Calculated properties

- amorphous In-Zn oxide (In:Zn = 2:1), Zn atom (bonded to 5 O; 3.39 Å from the defect) at an O vacancy holding one H (charge +1; as H on metal; the missing O was bonded to 3 In; nearest metals In at 2.0 Å, In at 2.3 Å, In at 2.4 Å, In at 3.1 Å and In at 3.2 Å): LAK on r²SCAN geometries (remark: such values missed their lab check; a learned potential made the glass; the structure isn't a minimum in HSE06) ⁶⁷Zn quadrupole coupling C_Q (eQV_zz/h) 21.7 MHz
- In-Zn-O in the amorphous phase (In:Zn at. ratio 1:3), Zn atom (bonded to 4 O; 2.90 Å from the defect) at an O vacancy with one H 3.5 Å away (charge -1; as H on metal; the missing O was bonded to 1 In and 3 Zn; the metals nearest to the vacant site are Zn at 1.5 Å, Zn at 2.0 Å, Zn at 2.1 Å, In at 2.1 Å and In at 3.5 Å): LAK on r²SCAN geometries (remark: such values missed their lab check; a learned potential made the glass; it may ionize in a larger cell; metals trap two of the electrons, and in HSE06 such forms are almost never as stable as charge +1) ⁶⁷Zn quadrupole coupling C_Q (eQV_zz/h) 17.5 MHz
- InGaZnO<sub>4</sub> (amorphous, quench rate = 3 K/ps), Zn atom (bonded to 4 O at 1.96 to 2.03 Å), quenched, defect-free, sample ID 6: LAK on r²SCAN geometries (remark: such values missed their lab check; a learned potential made the glass) ⁶⁷Zn quadrupole coupling C_Q (eQV_zz/h) 8.5 MHz
- Ga-Zn-O in the amorphous phase (Ga:Zn at. ratio 1:5), Zn atom (bonded to 4 O; 3.68 Å from the defect) at interstitial H (charge -1; as H on metal; nearest metals Zn at 1.6 Å, Zn at 1.7 Å, Zn at 2.5 Å, Zn at 3.0 Å and Ga at 3.0 Å): LAK on r²SCAN geometries (remark: such values missed their lab check; a learned potential made the glass; usually not the lowest form at this charge; includes a lasting rearrangement of the glass) ⁶⁷Zn quadrupole coupling C_Q (eQV_zz/h) -34.4 MHz
- a-In–Ga–Zn–O with cation ratio In:Ga:Zn = 2:1:3, Zn atom (bonded to 4 O at 1.90 to 2.01 Å), quenched, defect-free, sample ID 4: LAK on r²SCAN geometries (remark: such values missed their lab check; a learned potential made the glass) ⁶⁷Zn quadrupole coupling C_Q (eQV_zz/h) 20.4 MHz
- a-In–Ga–Zn–O with cation ratio In:Ga:Zn = 5:1:6, Zn atom (bonded to 4 O; to 5 O without the defect; 3.72 Å from the defect) at an O vacancy holding two H (charge 0; as two H on metals; the missing O was bonded to 4 Zn; nearest metals Zn at 1.9 Å, Zn at 1.9 Å, Zn at 1.9 Å, Zn at 2.2 Å and Ga at 3.5 Å): HSE06 on r²SCAN geometries (remark: such values missed their lab check; a learned potential made the glass) ⁶⁷Zn quadrupole coupling C_Q (eQV_zz/h) -15.3 MHz
- a-In–Ga–Zn–O with cation ratio In:Ga:Zn = 1:3:6, Zn atom (bonded to 3 O and 1 H; to 4 O without the defect; 1.72 Å from the defect) at interstitial H (charge -1; as H on metal; nearest metals Zn at 1.6 Å, Zn at 1.7 Å, Zn at 2.8 Å, Zn at 2.8 Å and Ga at 2.9 Å): HSE06 on r²SCAN geometries (remark: such values missed their lab check; a learned potential made the glass; usually not the lowest form at this charge; includes a lasting rearrangement of the glass; the sign means little, as η is near 1) ⁶⁷Zn quadrupole coupling C_Q (eQV_zz/h) -14.9 MHz
- a-In–Ga–Zn–O with cation ratio In:Ga:Zn = 1:1:2, Zn atom (bonded to 3 O; to 4 O without the defect; 2.27 Å from the defect) at an O vacancy (charge +2; the missing O was bonded to 1 Ga and 3 Zn; nearest metals Zn at 2.2 Å, Zn at 2.3 Å, Zn at 2.3 Å, Ga at 2.7 Å and Zn at 3.2 Å): LAK on r²SCAN geometries (remark: such values missed their lab check; a learned potential made the glass) ⁶⁷Zn quadrupole coupling C_Q (eQV_zz/h) 50.1 MHz
- amorphous Ga-Zn oxide (Ga:Zn = 1:1), Zn atom (bonded to 4 O; 3.67 Å from the defect) at an O vacancy (charge +2; the missing O was bonded to 1 Ga and 3 Zn; nearest metals Ga at 2.1 Å, Zn at 2.2 Å, Zn at 2.3 Å, Zn at 2.4 Å and Zn at 3.7 Å): r2SCAN meta-GGA (remark: such values missed their lab check; a learned potential made the glass) ⁶⁷Zn quadrupole coupling C_Q (eQV_zz/h) 32.4 MHz, electric field gradient asymmetry parameter 0.61
- a-In–Ga–Zn–O with cation ratio In:Ga:Zn = 1:4:1, Zn atom (bonded to 5 O; 3.97 Å from the defect) at an O vacancy holding one H (charge +1; as H on metal; the missing O was bonded to 3 Ga and 1 Zn; nearest metals Ga at 1.8 Å, Ga at 2.0 Å, Ga at 2.4 Å, Zn at 2.6 Å and Ga at 3.6 Å): LAK on r²SCAN geometries (remark: such values missed their lab check; a learned potential made the glass) ⁶⁷Zn quadrupole coupling C_Q (eQV_zz/h) 17.5 MHz
- Ga-Zn-O in the amorphous phase (Ga:Zn at. ratio 1:2), Zn atom (bonded to 4 O at 1.91 to 2.16 Å), quenched, defect-free, sample ID 4: r²SCAN with semicore states (remark: such values missed their lab check; a learned potential made the glass) ⁶⁷Zn quadrupole coupling C_Q (eQV_zz/h) -25.7 MHz
- In-Zn-O in the amorphous phase (In:Zn at. ratio 1:5), Zn atom (bonded to 3 O and 1 H; to 4 O without the defect; 1.72 Å from the defect) at interstitial H (charge -1; as H on metal; nearest metals Zn at 1.7 Å, Zn at 1.7 Å, Zn at 2.1 Å, Zn at 2.6 Å and In at 3.1 Å): HSE06 on r²SCAN geometries (remark: such values missed their lab check; a learned potential made the glass; usually not the lowest form at this charge) ⁶⁷Zn quadrupole coupling C_Q (eQV_zz/h) 20.5 MHz
- In-Zn-O in the amorphous phase (In:Zn at. ratio 1:2), Zn atom (bonded to 4 O at 1.92 to 1.97 Å), quenched, defect-free, sample ID 5: LAK on r²SCAN geometries (remark: such values missed their lab check; a learned potential made the glass) ⁶⁷Zn quadrupole coupling C_Q (eQV_zz/h) -13.9 MHz
- a-In–Ga–Zn–O with cation ratio In:Ga:Zn = 2:1:2, Zn atom (bonded to 4 O; 3.67 Å from the defect) at an O vacancy with one H 2.2 Å away (charge -1; as H on metal; the missing O was bonded to 1 In and 3 Zn; the metals nearest to the vacant site are Zn at 1.5 Å, In at 1.9 Å, Zn at 2.4 Å, Zn at 2.5 Å and Zn at 3.7 Å): r2SCAN meta-GGA (remark: such values missed their lab check; a learned potential made the glass; metals trap two of the electrons, and in HSE06 such forms are almost never as stable as charge +1) ⁶⁷Zn quadrupole coupling C_Q (eQV_zz/h) -22.3 MHz, electric field gradient asymmetry parameter 0.72
- In-Zn-O in the amorphous phase (In:Zn at. ratio 1:1), Zn atom (bonded to 4 O; 3.05 Å from the defect) (the lower in coupling of 2 such) at interstitial H (charge +1; as a hydroxyl; nearest metals In at 2.6 Å, In at 2.7 Å, In at 2.8 Å, Zn at 3.0 Å and In at 3.1 Å): LAK on r²SCAN geometries (remark: such values missed their lab check; a learned potential made the glass) ⁶⁷Zn quadrupole coupling C_Q (eQV_zz/h) -28.5 MHz
- amorphous Ga-Zn oxide (Ga:Zn = 2:1), Zn atom (bonded to 4 O at 1.83 to 2.49 Å), defect-free, quenched sample 7: LAK on r²SCAN geometries (remark: such values missed their lab check; a learned potential made the glass) ⁶⁷Zn quadrupole coupling C_Q (eQV_zz/h) 49.1 MHz
- a-In–Ga–Zn–O with cation ratio In:Ga:Zn = 3:1:2, Zn atom (bonded to 4 O; 3.68 Å from the defect) at interstitial H (charge +1; as a hydroxyl; nearest metals Zn at 2.4 Å, In at 2.5 Å, Zn at 2.7 Å, In at 2.8 Å and Ga at 2.8 Å): r2SCAN meta-GGA (remark: such values missed their lab check; a learned potential made the glass) ⁶⁷Zn quadrupole coupling C_Q (eQV_zz/h) -15.4 MHz, electric field gradient asymmetry parameter 0.48